Within DFT-HSE06, the point defect Vac_Se in triclinic In2ZnSe2S2 in P1 (site 1a: 0.92 0.86 0.27) is found to have an E(2+/0) - E_VBM of 0.73 eV and an E_CBM - E(2+/0) of 1.45 eV.

Within DFT-HSE06, the (11-20) facet of rhombohedral WMg3O6 in R-3 (terminated by a half layer of Mg, with O beneath, from the bulk band edges) is found to have an electron affinity (EA) of 1.63 eV.

Within r2SCAN+rVV10, the (102) facet of tetragonal Bi2MnCa in P4/nmm (MnBi-terminated, with Ca beneath) is found to have a work function of 3.73 eV.

The point defect H_i in tetragonal SnTiO4 in I4_1md was studied in r2SCAN with HSE06 band edges (remark: further charges may be stable), where its number of unpaired electrons (q = +1) equals 0.00 and its number of unpaired electrons (q = 0) equals 1.

The (001) facet of orthorhombic AlCr3B4 in Pmmm (Cr-terminated, with B beneath and, on the other side, Al-terminated, with Cr beneath) was studied in DFT-r2SCAN, where its average surface energy equals 2.30 J/m² and its azimuthally averaged mean surface stress (tensile > 0) equals 0.9 N/m.

Within r2SCAN+rVV10, the (11-1) surface of Na2CaP2S6·8H2O in C2/c (ending in S over NaPS) is found to have a specific surface energy of 0.61 J/m².

Within r2SCAN with HSE06 band edges, Cr on Zn's site in chalcopyrite ZnSiAs2 in I-42d is found to have a free-to-bound emission linewidth at 300 K (hole capture in charge state -1) of 0.19 eV.

Within r2SCAN+rVV10, the (001) facet of α-TiNI (I-terminated, with Ti beneath) is found to have an I surface-atom displacement along the outward normal, referenced to the slab center of 0.00 Å.

Si on Al's site next to Ti on Al's site in wurtzite AlN in P63mc was studied in PBE0, where its E(2+/+) - E_VBM equals 3.26 eV, its E(+/0) - E_VBM equals 4.75 eV and its E(0/-) - E_VBM equals 5.89 eV.

Within r2SCAN with HSE06 band edges, interstitial H in SrAl2S4 in Fddd (in the growth that favours it most) is found to have a formation energy (EF = Eg/2) of 2.12 eV.

Pb on Bi's site in CaBi2O4 in C2/c (site 8f at 0.08 0.26 0.99) was studied in r2SCAN with HSE06 band edges, where its number of unpaired electrons (q = +1) equals 0.00, its number of unpaired electrons (q = 0) equals 1 and its number of unpaired electrons (q = -1) equals 0.00.

Within DFT-r2SCAN, the (110) facet of orthorhombic ZrHfO4 in Cmmm (O-terminated, with Zr beneath, from the bulk band edges) is found to have an IP of 7.80 eV.

The neutral point defect Vac_Ni in δ-Ni3Sb (Wyckoff position 2a at (0.25, 0.25, 0.18), Ni-rich limit) was studied in DFT-r2SCAN, where its formation energy without structural relaxation equals 0.22 eV and its total magnetic moment change ΔM equals 0.0 μ_B.

Within r2SCAN with HSE06 band edges, interstitial O in TiSi2O6 in C2/c (remark: further charges may be stable) is found to have a ZPL energy for hole capture by the -2 charge state of 3.03 eV, a structural relaxation energy after a defect of charge -2 captures a hole of 1.37 eV, a ⟨ħω⟩ (h⁺ capture, initial q = -2) of 56 meV, a S (Huang–Rhys, lower bound) for h⁺ capture at q = -2 of 24.6, a classical nonradiative hole-trapping barrier (defect charge -2 before capture) of 0.50 eV and a PL peak position for radiative hole capture by the -2 charge state of 1.66 eV.

Within r2SCAN with HSE06 band edges, N on Si's site in α-Si3N4 in P31c (site 6c at 0.08 0.51 0) (remark: further charges may be stable) is found to have a ZPL energy for hole capture by the -1 charge state of 3.17 eV, a structural relaxation energy after a defect of charge -1 captures a hole of 1.24 eV, a ⟨ħω⟩ (h⁺ capture, initial q = -1) of 56 meV, a classical nonradiative hole-trapping barrier (defect charge -1 before capture) of 0.76 eV, a PL peak position for radiative hole capture by the -1 charge state of 1.93 eV and a free-to-bound emission linewidth at 300 K (hole capture in charge state -1) of 0.69 eV.

A C_O-C_O pair in monoclinic Ga2O3 was studied in PBE0 (remark: C_O–C_O(+4) may not be converged; the host may rearrange around C_O–C_O(+4)), where its E(4+/2+) - E_VBM equals 2.04 eV.

A B_Si-Vac_Si pair in zincblende SiGe (alloy in an ordered configuration) was studied in DFT-HSE06 (remark: B_Si–v_Si can rearrange into a lower defect), where its net spin magnetic moment ms at defect charge 0 equals 1 μ_B and its net spin magnetic moment ms at defect charge -1 equals 2 μ_B.

A Hf_La-N_O pair in A-type La2O3 was studied in DFT-HSE06 (remark: Hf_La–N_O(+5) may not be converged; N_O(+4) may not be converged), where its association energy for Hf_La^+ + N_O^4+ → (Hf_La-N_O)^5+ (isolated defects minus complex) equals 0.42 eV.

Within r2SCAN+rVV10, the (110) facet of tetragonal CdCs3Cl5 in I4/mcm (terminated by a half layer of Cs2Cl2, with CsCl2 beneath) is found to have a specific surface energy of 0.30 J/m².

Within r2SCAN+U, the (110) facet of columbite-type V2NiO6 (O-terminated, with O and NiV beneath) is found to have an O surface-atom displacement along the outward normal, referenced to the slab center of -0.57 Å.

Within r2SCAN with HSE06 band edges, the point defect Ag_i in orthorhombic AgNa4F5 in Immm (defect formation energy minimized over growth conditions) is found to have a formation energy (charge +1, Fermi level at VBM) of 1.97 eV and a formation energy (charge -1, Fermi level at VBM) of 7.17 eV.

The (001) facet of tetragonal CH5B9Br5Cs in P4/nmm (terminated by a half layer of Cs, with Br beneath) was studied in r2SCAN+rVV10, where its specific surface energy equals 0.24 J/m².

The (10-14) surface of AgRuO3 in R-3 (ending in Ag over RuO, from the bulk band edges) was studied in DFT-HSE06, where its IP equals 6.95 eV.

The point defect Vac_Ba in hexagonal HfBaSi3O9 in P-6c2 (defect formation energy minimized over growth conditions) was studied in r2SCAN with HSE06 band edges (remark: further charges may be stable), where its formation energy (charge -1, Fermi level at VBM) equals 5.60 eV and its formation energy (charge -2, Fermi level at VBM) equals 7.41 eV.